DFT results

According to r2SCAN meta-GGA, an O atom (bonded to 1 In, 1 Ga and 2 Zn; 2.71 Å from the defect) at interstitial H (charge -1; as H on metal; nearest metals In at 1.7 Å, Ga at 2.4 Å, In at 2.6 Å, In at 3.1 Å and In at 3.2 Å) in glassy InGaZnO<sub>4</sub> (remark: such values missed their lab check; a learned potential made the glass; usually not the lowest form at this charge) has a C_Q(¹⁷O) of 1.83 MHz and a quadrupole asymmetry parameter η of 0.89.